DFT results

* shorted FeCAP made of (001)-oriented Pca21 Hf0.5Zr0.5O2 and W(110) electrodes, 8 cation planes thick, ordered alloy, bcc W strained to fit the film, abrupt single-domain model, polarization counted from cubic fluorite, with 1/6 O added for each outermost cation at its top interface, polarized away from the top interface, at the interface that the polarization points toward: r²SCAN+rVV10 (remark: not checked against measurements) areal density of contacts from the film's O to the electrode's W 8.8 per nm², shortest length of contacts from the film's O to the electrode's W 2.02 Å, mean length of contacts from the film's O to the electrode's W 2.09 Å, areal density of contacts from the film's Zr to the electrode's W 15.1 per nm², shortest length of contacts from the film's Zr to the electrode's W 2.81 Å, mean length of contacts from the film's Zr to the electrode's W 3.25 Å